Computed values

ZrSSe in #164, sheet, 1-layer slab by PBE+D3(BJ) (remark: doubtful) → conduction band minimum below the vacuum level 5.61 eV